Computed values

With r2SCAN, we obtain for the (110) surface of ScHfZnIn in P4mm (6.7 Å film) a WF of 3.96 eV.
With HSE06, we obtain for Ru$_{5}$Rh(10$\bar{1}$0) in R32, #155 (4.0 Å film) a WF of 4.24 eV.